We ran PBE on TmVO4 (I41/amd) (+2% uniaxial strain along [110], other dimensions held) and found that its avg. NN distance rNN is 1.827 Å, its shortest O–X distance (X in the first shell) is 1.726 Å and its maximum first-shell bond length around oxygen is 1.726 Å.

We ran PBE on Zr3NbC4 (R-3m) and found that its electronic DOS in a window of about ±0.2 eV centered on the Fermi energy is 0.271 states/eV per atom.

When MoRu11 (R32) (+1% uniaxial strain along [1-100], other dimensions held) is calculated with vdW-DF, the electronic DOS in a window of about ±0.4 eV centered on the Fermi energy is 0.933 states/eV per atom.

We ran r2SCAN+rVV10 on PtN₆H₁₂O₄ (C2/m) (remark: doubtful: the cells may be in different spin or electronic states, so their differences needn't come from the stated change) and found that its heat of formation is -0.38 eV/atom.

When Nb₂S₂SeTe (P3m1) (ordered, space group P3m1, 27% unlike pairs) is calculated with PBEsol (remark: doubtful: it includes the strain energy of another functional's geometry), the ΔE relative to the P3m1 ordered structure (23% unlike pairs) is -6.043 meV per atom.

When Al₄SbPAs₂ (Pm) ((001) in-plane biaxial strain of -1%) is calculated with PET-OMat-S (machine-learned potential), the volume per atom is 24.0 Å^3/atom.

We ran PET-MAD-S 1.6 (machine-learned potential) on a freestanding sheet of TaWSe₄ and found that its heat of formation is -0.77 eV/atom.

We ran r2SCAN+D3(BJ) on W3MoS4Te4 (Pm) (+3% uniaxial strain along [010], other dimensions held) and found that its avg. NN distance rNN is 2.555 Å, its shortest Te–X distance (X in the first shell) is 2.699 Å and its maximum first-shell bond length around tellurium is 2.776 Å.

When Zr3TiO8 (P-4m2) (at 10 GPa) is calculated with PET-OMAD-S (machine-learned potential), the volume per atom is 10.2 Å^3/atom.

When ordered HgTe₀.₅S₀.₅ (P-4m2) is calculated with PBEsol, the calculated band gap is 0.00 eV.

We ran LDA on ScBa₂BiO₆ (Fm-3m) (ordered, space group P4/mmm, 100% unlike pairs) (remark: doubtful: it includes the strain energy of another functional's geometry) and found that its heat of formation is -2.85 eV/atom.

We ran PBEsol on GaAl2BN4 (P3m1) and found that its lowest zone-centre optic mode frequency (negative when imaginary) is 132.3 cm⁻¹.